{"formula": "low quartz (SiO2)", "case": "substitutional niobium impurity at the silicon site, N↑ − N↓ equivalent to 1 μB at q = 0 and 2 μB at q = -1", "xc": "r²SCAN", "mass-weighted displacement ΔQ between the charge states (0/-1) [amu^½ Å]": 2.90, "largest displacement of an atom between the charge states (0/-1) [Å]": 0.28}
{"formula": "c-In2O3", "case": "substitutional copper impurity at the indium site, charge +1, spin 3/2, on the In site with 6 O at a mean 2.18 Å, about C1 symmetry, nucleus: O with 1 Cu at 2.05 Å and 3 In at 2.17 to 2.22 Å, 2.05 Å from the atom with the most spin", "xc": "HSE", "remark": "the ground state is unsure", "net p spin on the atom (in its PAW sphere) [electrons]": 0.144}
{"formula": "gaseous ZrCpH2⁻", "case": "anion of: (cyclopentadienyl)dihydridozirconium", "xc": "ωB97M-V//ωB97X-D3(BJ)", "ground-state spin multiplicity": 3}
{"formula": "gaseous P(OMe)", "case": "name: methoxophosphorus", "xc": "binary-encounter-Bethe (BEB) theory on Hartree-Fock orbitals with an ωB97M-V threshold", "remark": "not checked against measurements", "total electron-impact ionization cross section at 70 eV [Å²]": 7.59, "total electron-impact ionization cross section at 100 eV [Å²]": 7.38, "total electron-impact ionization cross section at 200 eV [Å²]": 5.86, "total electron-impact ionization cross section at 500 eV [Å²]": 3.44, "total electron-impact ionization cross section at 1000 eV [Å²]": 2.08}
{"formula": "a-InGaZnO4 obtained at a quenching rate of 270 K ps⁻¹", "case": "Zn atom (bonded to 4 O at 1.86 to 2.15 Å), melt-quench model no. 2, without defects", "xc": "r²SCAN with semicore states", "remark": "such values missed their lab check; a learned potential made the glass", "quadrupole coupling C_Q of ⁶⁷Zn [MHz]": 31.4}
{"formula": "wurtzite AlN co-doped with Ca (16.7% of cation sites) and Si (16.7% of cation sites)", "case": "(0001) layer biaxially strained by -1%, one Al32Ca8Si8N48 quasirandom cell, no configurational averaging", "xc": "r²SCAN+rVV10", "remark": "this method missed its lab check", "optical permittivity perpendicular to c": 4.47, "optical permittivity along c": 4.62}
{"formula": "Si(100)-p(2×2) (clean, buckled dimers)", "case": "Mo atom (in ClMoO2; bonded to 2 O and Cl, and to Si of the surface) of the adsorbed product of the step MoO2Cl2 → MoO2Cl* + Cl*, adsorption density 0.85 nm⁻²", "xc": "r²SCAN ΔSCF on r²SCAN+rVV10 geometries", "remark": "its lab check passed, but had no case like this; its calibration, in a metal, may not carry over; the product may have lower forms; less sure, as electrons probably drifted into a level that the hole pulls down; about the mean of a spin-split line; less sure for a transition metal in a compound", "core-level Mo 3d5/2 binding energy (from the vacuum level of the adsorbate-free surface, calibrated to one measured line) [eV]": 234.82}
{"formula": "ligand-exchange pathway from MoOCl4 + Si2H6 to MoH(O)Cl3 + SiH3SiH2Cl in the gas phase", "xc": "ωB97M-V//ωB97X-D3(BJ)", "remark": "not checked against measurements", "reaction enthalpy at 298 K [kJ/mol]": -45.7, "Gibbs energy of reaction at 100 °C and 1 bar [kJ/mol]": -58.0, "Gibbs energy of reaction at 200 °C and 1 bar [kJ/mol]": -61.2, "Gibbs energy of reaction at 300 °C and 1 bar [kJ/mol]": -64.3, "Gibbs energy of reaction at 400 °C and 1 bar [kJ/mol]": -67.4}